Calculated properties

We ran MACE-MPA-0 (machine-learned potential) on Al4GaInPd4 (C2/m) (at 6 GPa) and found that its minimum optical phonon frequency ω_min at the Γ point (imaginary modes negative) is 45.77 1/cm. We ran SevenNet-l3i5+D3(BJ) (machine-learned potential) on Cl4SSc4Se3 (Fmm2) (-2% biaxial strain in the (001) plane) (remark: without LO-TO splitting) and found that its top zone-centre optical mode is 321 1/cm. When BeMgSi2P4 (I-4) is calculated with DFT-r2SCAN, the electron effective mass is 0.38 m_0. We ran DFT-r2SCAN on Ta5Zn (P-62m) and found that its N(E) within ~0.2 eV of E_F is 1.286 states/eV per atom. We ran PET-OMat-S (machine-learned potential) on InTi2Zn (P4/mmm) and found that its B_0 is 98 GPa. We ran DFT-PBEsol on Al2Ru (I4/mmm) (-1.5% uniaxial strain along [110]) and found that its energy relative to the unstrained structure is 3.015 meV atom⁻¹ and its stress along the uniaxial loading direction (positive for tension) is -4.742 GPa. We ran DFT (LDA) on Pb3SiGe8 (P1) (remark: doubtful: it includes the strain energy of another functional's geometry) and found that its ΔH_mix relative to PbGe2 (Imm2) and SiGe2 (Imm2) is 16.33 meV atom⁻¹. When zinc oxide (ZnO) (R3m) is calculated with DFT (LDA), the minimum optical phonon frequency ω_min at the Γ point (imaginary modes negative) is 67.44 1/cm. When 3R-tantalum disulfide (R3m) (-1% biaxial strain in the (0001) plane) is calculated with HSE06+D3(BJ), the theoretical VBM–CBM gap is 0.00 eV. When Br5Ca2ClLi2 (P1) is calculated with DFT-HSE06, the B_0 is 21 GPa. We ran PET-OMat-S (machine-learned potential) on Be2LiNaP2 (P-3m1) and found that its minimum optical phonon frequency ω_min at the Γ point (imaginary modes negative) is 109.2 1/cm. When potassium telluride (K2Te) (Fm-3m) (+3% uniaxial strain along [001]) is calculated with SCAN, the energy relative to the unstrained structure is 1.680 meV atom⁻¹ and the stress along the uniaxial loading direction (positive for tension) is 0.550 GPa. We ran DFT-HSE06 on Be3S2SnTe2 (P3m1) (at 6 GPa) and found that its theoretical VBM–CBM gap is 0.00 eV. We ran DFT (LDA) on Cu3MoZn2 (P4/mmm) and found that its volume is 12.2 Å3/atom. When CaN4SrZr2 (P4mm) (on the lattice of SrCaTi2N4) is calculated with DFT-HSE06, the theoretical smallest direct gap is 2.156 eV. When Li3Pb (Fm-3m) (at 3 GPa) is calculated with AM05 (remark: without LO-TO splitting), the top zone-centre optical mode is 401 1/cm.